Calculated properties

## CoNi [Pm-3m]
PBEsol+DMFT results
calculated band-gap energy: 0.0 eV

## Sr2AgMg [P2_1/m]
r²SCAN results
calculated band-gap energy: 0.0 eV

## W2FePt9 [P4/mmm]
BLYP results
calculated band-gap energy: 0.0 eV

## ZrPt2S2Se4 [P3m1]
vdW-DF results
remark: doubtful: so small a gap may close between the k-points
calculated band-gap energy: 0.0 eV

## NbV2P [Cmcm], -2% biaxial strain in the (001) plane
PBEsol results
calculated band-gap energy: 0.0 eV

## KMnC3N3 [Fm-3m]
MN15-L results
calculated band-gap energy: 0.0 eV

## SrAgTeBr [P4/nmm]
r²SCAN results
calculated band-gap energy: 1.7 eV

## Pb3Be2S5 [C2/m]
N12 results
calculated band-gap energy: 0.7 eV

## C10H10F6IN2P [C2/m]
r2SCAN+D4 results
calculated band-gap energy: 3.8 eV

## Lu4NO3 [Pm-3m]
HSE06 results
calculated band-gap energy: 0.0 eV

## B4PAsSb2 [Amm2]
r²SCAN results
calculated band-gap energy: 0.8 eV

## Ca2ZnWO6 [Fm-3m]
LDA results
calculated band-gap energy: 2.6 eV